Simulation summary

PBE+D4 predicts that a 2D sheet of ordered InSe0.5S0.5 (P3m1) (2 layers) has an EA of 4.49 eV.

LDA gives a 2D sheet of ordered In0.5Ga0.5Se (R3m) (1 layer) (remark: doubtful) an EA of 4.82 eV.